We ran B3LYP-D4/C-PCM with no outer waters on the aqueous [WCl(OH)4(H2O)]⁻ ion (octahedral coordination, spin triplet) and found that its bond length from W to Cl is 2.502 Å, its shortest bond length from W to hydroxide is 1.951 Å, its longest bond length from W to hydroxide is 2.055 Å and its bond length from W to water is 2.321 Å.